crystal; space group; system; functional; average DOS within approximately ±0.2 eV of the Fermi level [states/eV per atom]
Nb2SC MAX phase; P63/mmc; (11-20) surface, 6.5 Å film; DFT (r2SCAN); 0.619